Calculated properties

Task: estimate the AM05 result for Ca3Y3As2PS3 [Cm, No. 8] (remark: doubtful: it includes the strain energy of another functional's geometry).
Answer: energy of mixing from CaYAsS and CaYPS in the R3m structure 1.098 meV/atom